First-principles data

According to RPBE//rev-vdW-DF2, the reaction O2* → 2 O* on Rh(111) has an activation energy (Ea) relative to the adsorbed reactant state of 0.11 eV and a TS energy vs. gas-phase reactant of -0.81 eV. According to optB88-vdW//rev-vdW-DF2, CH2NC(ads) → CH2(ads) + CN(ads) on Mo(110) (remark: the same calculation in rev-vdW-DF2 missed its lab check) has an activation energy (Ea) relative to the adsorbed reactant state of 0.66 eV. At the RPBE//rev-vdW-DF2 level, the reaction Ir(acac)(CO)2* → Ir(CH3C(O)CC(CH3)O)(CO)2* + H* on Ir(111) (acac: acetylacetonate) shows an activation energy (Ea) relative to the adsorbed reactant state of 1.53 eV and a TS energy vs. gas-phase reactant of 0.57 eV. According to r2SCAN+rVV10//rev-vdW-DF2, the reaction C6H6* → cyclo[CCHCHCHCHCH]* + H* on Al-terminated γ-TiAl(110) (remark: the same calculation in rev-vdW-DF2 missed its lab check; the slab's lower magnetic state isn't used) has an activation energy (Ea) relative to the adsorbed reactant state of 1.43 eV and a TS energy vs. gas-phase reactant of 0.93 eV. According to rev-vdW-DF2, the reaction Ru(PhEt)(chd)* → Ru(cyclo[CH2CHCHCHCHCH])(PhEt)* + H* on Ru(0001) precovered with 5.0 O per nm² (1.59 nm² cell, PhEt: ethylbenzene, chd: 1,3-cyclohexadiene) (remark: this method missed its lab check on clean surfaces' barriers) has an activation energy (Ea) relative to the adsorbed reactant state of 1.46 eV and a difference in gas-referenced transition-state energy between the covered and clean surfaces (covered − clean) of 0.40 eV. According to r2SCAN+rVV10//rev-vdW-DF2, decomposition of surface-bound Ta(CH3O) to Ta* and CH3O* on Al-terminated Al3Ta (110) (remark: the same calculation in rev-vdW-DF2 missed its lab check) has an activation energy (Ea) relative to the adsorbed reactant state of 1.25 eV. At the r2SCAN+rVV10//rev-vdW-DF2 level, CH3CH2CH2CH2* → CH3CH2CH2CH* + H* on the Si-terminated NbSi2(10-12) surface (remark: the same calculation in rev-vdW-DF2 missed its lab check; the barrier may be too low, as DFT didn't follow the whole path) shows an activation energy (Ea) relative to the adsorbed reactant state of 0.93 eV. According to rev-vdW-DF2, the reaction Rh(acac)2* → Rh(CH3C(O)CC(CH3)O)(acac)* + H* on Al/Rh-terminated RhAl(110) (acac: acetylacetonate) (remark: this method missed its lab check; the barrier may be far too high, as the path may not begin at the reactant's lowest pose) has an activation energy (Ea) relative to the adsorbed reactant state of 0.91 eV. According to rev-vdW-DF2, the reaction cyclo[C(CH2CH3)(SiCl)CHCHCHCH]* → cyclo[C(CH2CH3)(Si)CHCHCHCH]* + Cl* on Ni-terminated δ-Ni2Si(100) (axes b < a < c) (remark: this method missed its lab check) has an activation energy (Ea) relative to the adsorbed reactant state of 0.39 eV. According to RPBE//rev-vdW-DF2, the dissociation of adsorbed SiH3N(CH3)2 into adsorbed SiH2N(CH3)2 and adsorbed H on the Si-terminated (021) surface of C49-TiSi2 (indexed with a < c < b) (remark: the surface itself rearranges) has an activation energy (Ea) relative to the adsorbed reactant state of 0.10 eV and a TS energy vs. gas-phase reactant of 0.08 eV. At the optB88-vdW//rev-vdW-DF2 level, SiClF2* → SiClF* + F* on the Si-terminated tetragonal MoSi2(112) surface (remark: the same calculation in rev-vdW-DF2 missed its lab check; the saddle has no imaginary mode on a rigid slab) shows an activation energy (Ea) relative to the adsorbed reactant state of 0.48 eV. According to rev-vdW-DF2, CH3C(CH2)NCCH2* → CH3C(CH)NCCH2* + H* on the Si-terminated CoSi2(111) surface (remark: this method missed its lab check) has an activation energy (Ea) relative to the adsorbed reactant state of 0.43 eV and a TS energy vs. gas-phase reactant of -1.92 eV. At the rev-vdW-DF2 level, the reaction CH3CCHC* → CH2CCHC* + H* on Al/Ir-terminated IrAl(110) (remark: this method missed its lab check) shows an activation energy (Ea) relative to the adsorbed reactant state of 0.64 eV. According to rev-vdW-DF2, dissociation of adsorbed PtF6 into adsorbed PtF5 and an adsorbed F atom on Si-terminated PtSi(011) (axes b < a < c) (remark: this method missed its lab check; it probably has a faster way to split; further bonds break past the saddle) has an activation energy (Ea) relative to the adsorbed reactant state of 0.02 eV and a TS energy vs. gas-phase reactant of -6.39 eV.